{"compound": "wurtzite GaN", "space_group": "P63mc", "system": "C on Ga's site next to Li on Ga's site", "method": "DFT-HSE06", "remark": "the host may rearrange around C_Ga–Li_Ga(+2); shallow levels aren't counted", "highest stable charge [e]": 2}